Simulation summary

Mg4RhAu (space group P4/mmm, #123) by DFT (r2SCAN) → formation energy -0.44 eV per atom
Zr5CN4 (space group P-6m2, #187) by DFT (PBEsol) → formation energy -1.27 eV per atom
CdGe2SiP4 (space group Fmm2, #42) by hybrid DFT (HSE06) (remark: doubtful: it includes the strain energy of another functional's geometry) → formation energy -0.03 eV per atom
SrAu2Al3 (space group P6/mmm, #191) by MS-B86bl → formation energy -0.60 eV per atom
Ba2N2Te (space group C2/m, #12) by DFT (PBEsol) → formation energy -1.04 eV per atom
Cd3Mg2Te5 (space group R3m) by DFT (PBEsol) → formation energy -0.56 eV per atom
Hg2Mg3S2Te3 (space group R3m, #160) by DFT (r2SCAN) → formation energy -0.78 eV per atom
HfTa3Ti6Ir2 (space group R3m, #160) by r²SCAN+rVV10 (remark: doubtful: it includes the strain energy of another functional's geometry) → formation energy -0.42 eV per atom
KAg2SbSe4 (space group I-42m, #121) by optB88-vdW (remark: doubtful: it includes the strain energy of another functional's geometry) → formation energy -0.34 eV per atom
CaZnAsF (space group P4/nmm, #129) by rev-vdW-DF2 (remark: doubtful: it includes the strain energy of another functional's geometry) → formation energy -1.88 eV per atom
Y4Ga2Al (space group R-3m) by BEEF-vdW → formation energy -0.40 eV per atom
ordered Zn0.2Cd0.8Se (space group R3m, #160) by DFT (PBEsol) → formation energy -0.57 eV per atom
InGa2Zn (space group P4/mmm, #123) by DFT (PBEsol) → formation energy 0.12 eV per atom
Cu2InAlSeS3 (space group P1, #1) by hybrid DFT (HSE06) → formation energy -0.78 eV per atom
Al4SbAs3 (space group P21) by PET-OMAD-S+D3(BJ) (machine-learned potential) → formation energy -0.18 eV per atom
BaPbSO6 (space group P312) by DFT (r2SCAN) → formation energy -1.43 eV per atom
Hf2Zr2S3Se5 (space group P3m1, #156) by DFT (LDA) (remark: doubtful: it includes the strain energy of another functional's geometry) → formation energy -1.46 eV per atom
ordered SnP0.5As0.5 (space group R3m, #160) by DFT (LDA) → formation energy 0.07 eV per atom
LuSc2F9 (space group R-3) by DFT (PBEsol) → formation energy -3.91 eV per atom
TiWCu (space group P4/nmm) by vdW-DF2 → formation energy -0.13 eV per atom
Ti2NbGe6 (space group C222, #21) by r²SCAN-L → formation energy -0.31 eV per atom
IrNiSi4 (space group P4/mmm, #123) by PET-OMat-S (machine-learned potential) → formation energy -0.44 eV per atom
n = 2 Ruddlesden–Popper Sr3Ti2O7 by AM05 (remark: doubtful: it includes the strain energy of another functional's geometry) → formation energy -3.10 eV per atom
Hf2ZnN (space group Cmcm, #63) by DFT (PBEsol) → formation energy -1.09 eV per atom